| Formula | Theory | F-H bond length in the transition state (breaking bond) [Å] | Imaginary frequency of the transition state (magnitude, rigid slab) [1/cm] | net Bader charge of the adsorbate at the transition state [e] | ΔZPE‡ (forward) [eV] |
|---|---|---|---|---|---|
| decomposition of the HF adsorbate to F and H adatoms on mixed Al/Ir-terminated IrAl(110) | rev-vdW-DF2 | 1.08 | 283 | -0.29 | -0.08 |
| HF* → F* + H* on the Si-terminated IrSi(011) surface (b < a < c setting) | rev-vdW-DF2 | 1.08 | 348 | -0.22 | -0.07 |